First-principles data

interstitial H in amorphous InGaZnO4 (cooled at 270 K/ps), mean over sites
functional: DD-PBE0
remark: a learned potential made the glass; not checked against measurements; leaves out levels buried in the valence band, so may be too shallow; some of its traps are shallow in r2SCAN, and may ionise in a larger cell
filled Kohn-Sham defect level relative to the conduction band minimum (charge -1, as a hydroxyl beside two trapped electrons): -1.84 eV